First-principles data

Crystal, Space group, Case, Method, Remark, WF [eV]
Ni₃GeSi, -, "(112̄0) slab, ca. 8 Å thick, in the ordered crystal's own setting, outermost Ge sites occupied by Pd", PBEsol, -, 5.07
MnAuO₃(100), "P2₁/m, monoclinic", d_slab = 13.3 Å, r2SCAN+rVV10, not the ground state, 5.62
Ta5Nb2Co6, R-3m, "(10-11) surface, 8.4 Å film", r²SCAN, -, 4.25
LaCuGa(101̄0), "P6̄2m, hexagonal", d_slab = 18.2 Å, HSE06, -, 2.75
Ni₅GeAs₂(001), "Immm, orthorhombic", d_slab = 16.8 Å, r²SCAN, -, 5.05
HfZrCTe, P-3m1, "(11-20) surface, 3.5 Å film", r²SCAN, -, 3.90
RuIrPd, P3m1, "(11-20) surface, 8.1 Å film", HSE06, -, 4.62
Pd₃Se(100), "Cmcm, orthorhombic", d_slab = 7.7 Å, HSE06, -, 4.36
Ru₄Ir(101̄1), "R3̄m, rhombohedral", d_slab = 6.9 Å, r²SCAN, -, 4.67
Al, -, "(10-11) film, about 11 Å thick, with Co for the outermost Al", BEEF-vdW, -, 4.66
WMoIrAg, -, "(001) slab, ca. 10 Å thick, in the ordered crystal's own setting, outermost Mo sites occupied by Nb", HISS+SOC, -, 3.33
ZrNi₅B₂(100), "Immm, orthorhombic", d_slab = 8.4 Å, vdW-DF3-opt2, -, 4.73
Ni₃Cu₇(110), "C2/m, monoclinic", d_slab = 10.2 Å, r2SCAN+rVV10, -, 4.74
HfTiGe₄(110), "C2/m, monoclinic", d_slab = 8.9 Å, optB88-vdW, -, 4.29
Sc2PdAg, P4/mmm, "(110) surface, 7.0 Å film", r²SCAN, -, 3.49
Rh₂AsSb(001), "P2₁/c, monoclinic", d_slab = 14.4 Å, HSE06, -, 4.85
Ge₂SbTe₄(110), "C2/m, monoclinic", d_slab = 11.6 Å, HSEsol, -, 4.65
Pd7Cu5, C2/m, "(100) surface, 10.8 Å film", HSE06, -, 4.83
Ca₂ScO₃, -, "(001) slab, ~10 Å thick ({110} of the parent cubic lattice)", HSE12s, -, 3.40
Ni₃Sn₂Sb(110), "Cmcm, orthorhombic", d_slab = 17.7 Å, HSE06, -, 4.63
Si₄CGe₃(100), "I4̄2m, tetragonal", d_slab = 5.2 Å, HSE06, -, 4.59
V9Ir, C2/m, "(110) surface, 7.9 Å film", HSE06, -, 4.24
CoPt₃(100), "I4/mmm, tetragonal", d_slab = 5.7 Å, WC, -, 5.17
IrRh₂CoAl₄(112̄0), "R3̄m, rhombohedral", d_slab = 10.4 Å, HSE06, -, 4.93
LaInAl(112̄0), "P6̄m2, hexagonal", d_slab = 9.5 Å, PBEsol, -, 3.90
Ca₃RhCu(100), "Pmmn, orthorhombic", d_slab = 12.6 Å, HISS, -, 3.04
Sc₂SiSe(001), "Cmcm, orthorhombic", d_slab = 5.6 Å, HSE06, -, 3.40
Mo₃Ru₂Ni(112̄0), "P6̄m2, hexagonal", d_slab = 4.1 Å, r²SCAN, -, 4.11
V₃Mo(110), "Cmcm, orthorhombic", d_slab = 9.8 Å, HSEsol, -, 4.08
BaTiRhP₂(100), "I4̄m2, tetragonal", d_slab = 3.9 Å, PBEsol, -, 3.75
Pd₂CuAl(100), "I4/mmm, tetragonal", d_slab = 12.0 Å, vdW-DF2, -, 4.64
ZrAuIn, -, "(101̄0) slab, ca. 12 Å thick, in the ordered crystal's own setting, outermost Au sites occupied by Cu", PBEsol, -, 3.79